Simulation summary

| crystal | space group | theory | remark | net magnetic moment μ [μB/atom] |
|---|---|---|---|---|
| La$_6$TcO$_{12}$ | R-3 | DFT (r2SCAN) | the magnetic order is undecided | 0.1 |